First-principles data

As measured, unstrained ScN (rock-salt, Fm-3m) has a smallest direct gap of 2.1 eV.
Q: What does HSE06 give for cubic scandium nitride (under biaxial strain of -1.5% in the (001) plane)?
A: The computed minimum direct band gap is 1.928 eV.

Q: What does AM05 give for ZrTiO4 (Pmma) (-1.5% biaxial strain in the (001) plane)?
A: The average volume per atom is 12.7 A^3/atom.

Task: estimate the HSE06 result for ThTi2O6 (C2/c) (-1% uniaxial strain along [010]).
Answer: computed band gap Eg 4.90 eV

Task: estimate the PBE result for LiCr2InF8 (I422) (under biaxial strain of +2.4% in the (001) plane).
Answer: average electron effective mass 0.74 m_0

Task: estimate the PBEsol result for TaWTi2N4 (P3m1) (+0.8% uniaxial strain along [0001]).
Answer: mean transverse normal strain -0.204 %

Task: estimate the PBEsol result for PtNiSi (P63/mmc) (under 5 GPa).
Answer: dilatation ΔV/V -1.968 %

Q: What does r²SCAN give for monoclinic sodium carbonate ((100) in-plane biaxial strain of +3.6%, no out-of-plane cell relaxation)?
A: The average electron effective mass is 0.61 m_0.

Q: What does vdW-DF-cx give for In4Al2P3Sb2As (Cm)?
A: The average volume per atom is 27.5 A^3/atom.

Task: estimate the PBE result for ordered In0.5Sc0.5N (R3m).
Answer: average volume per atom 15.3 A^3/atom

In experiments on unstrained Sn3N4 (γ, spinel, Fd-3m), the density is 7.42 g/cm³.
Task: estimate the PBE result for beta-tin nitride (uniaxially strained by -1.5% along [0001]).
Answer: unit-cell parameter a 8.974 angstrom, unit cell dimension c 3.420 angstrom, calculated density 5.738 g/cc, average distance from each atom to its closest neighbor 2.047 angstrom, d_min(Sn–first shell) 2.047 angstrom and maximum first-shell Sn–neighbour separation r_max 2.076 angstrom

Task: estimate the HSE06@PBE result for AgBiO2 (P4mm).
Answer: computed minimum direct band gap 1.631 eV

Q: What does WC give for orthorhombic dicobalt phosphide (under biaxial strain of +2.4% in the (100) plane) (remark: doubtful)?
A: The average DOS within approximately ±0.4 eV of the Fermi level is 0.867 states/eV per atom.